DFT results

AgAuSnO2 (#15) / LAK (remark: doubtful: it includes the strain energy of another functional's geometry) / E_f: -0.8 eV per atom